| Crystal | Space group | Method | 44 component of the elastic stiffness tensor in Voigt notation [GPa] | 55 component of the elastic stiffness tensor in Voigt notation [GPa] | 66 component of the elastic stiffness tensor in Voigt notation [GPa] | 15 component of the elastic stiffness tensor in Voigt notation [GPa] | 25 component of the elastic stiffness tensor in Voigt notation [GPa] | 35 component of the elastic stiffness tensor in Voigt notation [GPa] |
|---|---|---|---|---|---|---|---|---|
| ScHf2NbN4 | P2/m | r2SCAN | 198 | 196 | 163 | -47.5 | 44.0 | 1.7 |